Computed values

When anti-site disordering in IrSi (space group No. 62) (chemical long-range order 0.50 on a scale from 0 for random to 1 for ordered) is calculated with DFT-PBEsol (remark: part may come from the host's own distortion; the lattice partly rebuilt itself on relaxing; a cell changed shape, which a film might not allow; not fully relaxed), the root-mean-square displacement of the atoms from their lattice sites is 0.84 Å and the largest principal strain against the perfect crystal at equal volume (in any cell, uncertain by up to 2 points) is 10.8 %.

We ran DFT-PBEsol on randomly distributed P_Rh substitutional defects in Rh (space group No. 225) (12.0 for every 100 atomic sites of the perfect crystal) (remark: many defects may have changed form on relaxing) and found that its root-mean-square displacement of the atoms from their lattice sites is 0.28 Å and its largest principal strain against the perfect crystal at equal volume (in any cell, uncertain by up to 2 points) is 1.4 %.